First-principles data

r2SCAN+rVV10//rev-vdW-DF2 gives the sublimation Ti2(dmae)4(C2H4O2)2(s) → Ti2(dmae)4(C2H4O2)2(g) (C2H4O2 has SMILES [O-]CC[O-]) (molecular crystal, space group P-1, 1 formula unit per primitive cell) (remark: the same calculation in rev-vdW-DF2 missed its lab check on differences between like compounds) a magnitude of the static lattice energy (vibrations neglected) of 190.7 kJ mol⁻¹ and a subl. enthalpy (298 K) of 186.1 kJ mol⁻¹.
r2SCAN-D4//rev-vdW-DF2 predicts that solid Ba(C17H29)2(thf) (C17H29 has SMILES CC(C)(C)c1cc(C(C)(C)C)[c-](C(C)(C)C)c1) (crystalline molecular solid, P21/c symmetry, primitive-cell Z = 4) (remark: the same calculation in rev-vdW-DF2 missed its lab check on differences between like compounds) has a magnitude of the static lattice energy (vibrations neglected) of 152.7 kJ mol⁻¹, a ΔH_sub(298 K) estimated as ΔE_static − 2RT of 147.7 kJ mol⁻¹ and a D4 term of the sublimation energy excluding zero-point and thermal effects of 110.6 kJ mol⁻¹.
r2SCAN-D4//rev-vdW-DF2 predicts that the sublimation Cu3(C4H2F3N2)3(s) → Cu3(C4H2F3N2)3(g) (C4H2F3N2 has SMILES FC(F)(F)c1cc[n-]n1) (crystalline molecular solid, P21/c symmetry, primitive-cell Z = 8) (remark: the same calculation in rev-vdW-DF2 missed its lab check on differences between like compounds) has a magnitude of the static lattice energy (vibrations neglected) of 177.9 kJ mol⁻¹, a ΔH_sub(298 K) estimated as ΔE_static − 2RT of 173.0 kJ mol⁻¹ and a D4 term of the sublimation energy excluding zero-point and thermal effects of 94.8 kJ mol⁻¹.
r2SCAN-D4//rev-vdW-DF2 predicts that solid Hf(C5H15N2Si)3Cl (C5H15N2Si has SMILES CN(C)[N-][Si](C)(C)C) (molecular solid, P21/c, 4 f.u. per primitive cell, assumed isostructural with the zirconium analogue) (remark: the same calculation in rev-vdW-DF2 missed its lab check on differences between like compounds) has a magnitude of the static lattice energy (vibrations neglected) of 120.8 kJ mol⁻¹, a ΔH_sub(298 K) estimated as ΔE_static − 2RT of 115.8 kJ mol⁻¹ and a D4 term of the sublimation energy excluding zero-point and thermal effects of 80.3 kJ mol⁻¹.
PBE0-D4//rev-vdW-DF2 gives solid Lu(C12H22NO2)3 (C12H22NO2 has SMILES CCC(C=C([O-])C(C)(C)C)=NCCOC) (molecular solid, P21/c, 4 f.u. per primitive cell, assumed isostructural with the erbium analogue) (remark: the same calculation in rev-vdW-DF2 missed its lab check on differences between like compounds) a magnitude of the static lattice energy (vibrations neglected) of 152.4 kJ mol⁻¹, a ΔH_sub(298 K) estimated as ΔE_static − 2RT of 147.5 kJ mol⁻¹ and a D4 term of the sublimation energy excluding zero-point and thermal effects of 190.6 kJ mol⁻¹.
PBE0-D4//rev-vdW-DF2 gives solid Cr(C6H7N)(CO)3 (C6H7N has SMILES Nc1ccccc1) (molecular crystal, space group P-1, 2 formula units per primitive cell) (remark: the same calculation in rev-vdW-DF2 missed its lab check on differences between like compounds) a magnitude of the static lattice energy (vibrations neglected) of 119.5 kJ mol⁻¹, a subl. enthalpy (298 K) of 113.2 kJ mol⁻¹ and a D4 term of the sublimation energy excluding zero-point and thermal effects of 88.3 kJ mol⁻¹.
PBE0-D4//rev-vdW-DF2 gives the sublimation of crystalline ZnBr2 as intact molecules (space group I41/acd framework structure, 16 formula units per primitive unit cell) (remark: the same calculation in rev-vdW-DF2 missed its lab check on differences between like compounds) a magnitude of the static lattice energy (vibrations neglected) of 146.6 kJ mol⁻¹, a subl. enthalpy (298 K) of 143.1 kJ mol⁻¹ and a D4 term of the sublimation energy excluding zero-point and thermal effects of 59.2 kJ mol⁻¹.
PBE0-D4//rev-vdW-DF2 predicts that solid Fe(C17H31Si)2 (C17H31Si has SMILES CC(C)[Si]([C-]1C=CC(C)(C)C=C1)(C(C)C)C(C)C) (crystalline molecular solid, P-1 symmetry, primitive-cell Z = 2) (remark: the same calculation in rev-vdW-DF2 missed its lab check on differences between like compounds) has a magnitude of the static lattice energy (vibrations neglected) of 136.0 kJ mol⁻¹, a ΔH_sub(298 K) estimated as ΔE_static − 2RT of 131.1 kJ mol⁻¹ and a D4 term of the sublimation energy excluding zero-point and thermal effects of 167.7 kJ mol⁻¹.
r2SCAN+rVV10//rev-vdW-DF2 gives the sublimation 1/2 Ga2(C12H26N2O2)2(Me)2(s) → GaC13H29N2O2(g) (C12H26N2O2 has SMILES CN(C)CCN(CC(C)(C)[O-])CC(C)(C)[O-]) (molecular solid, P21/c, 2 f.u. per primitive cell, assumed isostructural with the aluminum analogue) (remark: the same calculation in rev-vdW-DF2 missed its lab check on differences between like compounds) a magnitude of the static lattice energy (vibrations neglected) of 160.5 kJ mol⁻¹ and a ΔH_sub(298 K) estimated as ΔE_static − 2RT of 155.6 kJ mol⁻¹.
PBE0-D4//rev-vdW-DF2 predicts that solid Pd(C11H21N2)2 (C11H21N2 has SMILES CC(=CC(C)=NC(C)C)[N-]C(C)C) (crystalline molecular solid, P-1 symmetry, primitive-cell Z = 2) (remark: the same calculation in rev-vdW-DF2 missed its lab check on differences between like compounds) has a magnitude of the static lattice energy (vibrations neglected) of 116.8 kJ mol⁻¹, a ΔH_sub(298 K) estimated as ΔE_static − 2RT of 111.8 kJ mol⁻¹ and a D4 term of the sublimation energy excluding zero-point and thermal effects of 138.9 kJ mol⁻¹.
r2SCAN-D4//rev-vdW-DF2 gives solid Ce2(dme)3(hfac)6 (P21/c molecular crystal, primitive cell of 2 formula units, disorder represented by an ordered model) (remark: the same calculation in rev-vdW-DF2 missed its lab check on differences between like compounds) a magnitude of the static lattice energy (vibrations neglected) of 227.4 kJ mol⁻¹, a ΔH_sub(298 K) estimated as ΔE_static − 2RT of 222.5 kJ mol⁻¹ and a D4 term of the sublimation energy excluding zero-point and thermal effects of 140.8 kJ mol⁻¹.
r2SCAN+rVV10//rev-vdW-DF2 gives solid Cd(C6H16N2)(hfac)2 (C6H16N2 has SMILES CCN(CC)CCN) (molecular crystal, space group Pbca, 8 formula units per primitive cell, an ordered model of a disordered crystal) (remark: the same calculation in rev-vdW-DF2 missed its lab check on differences between like compounds) a magnitude of the static lattice energy (vibrations neglected) of 183.2 kJ mol⁻¹ and a ΔH_sub(298 K) estimated as ΔE_static − 2RT of 178.2 kJ mol⁻¹.